Calculated properties

MnIrBe2 intermetallic (Fm-3m) by DFT-r2SCAN → formation energy -0.54 eV/atom